DFT results

Calculations on Ir at an interstitial site (Ir_i) in hexagonal GaN (charge +1, atom: Ga with 3 N at 1.88 to 2.12 Å and 1 Ir at 2.29 Å, 2.3 Å from the defect) with DFT (r2SCAN) yield a net Bader charge on Ga in the ground state of 1.43 e and a shift in the QTAIM atomic charge of Ga from its value in the defect-free crystal of -0.18 e.
Calculations on Ga on In's site in InGaZnO4 in P2/m (Ga and Zn ordered in rows, charge 0, on the In site with 6 O at 2.17 to 2.23 Å, atom: Ga with 6 O at 2.01 to 2.12 Å, part of the defect) with DFT (r2SCAN) yield a net Bader charge on Ga in the ground state of 1.95 e and a shift in the QTAIM atomic charge of Ga from its value in the defect-free crystal of 0.02 e.
Calculations on a surface Ga atom (bonded to 5 O and F; 2.9 Å below the surface's top heavy atom; one of 4 alike) of fluorinated β-Ga2O3(010), with 2.9 terminal F and 8.7 bridging F per nm² with r2SCAN on r2SCAN+rVV10 geometries (remark: the surface is metastable, as it has a lower form) yield a Ga Bader charge (ground state) of 2.02 e and a final-state Bader charge of Ga, including the core-hole charge of 2.43 e.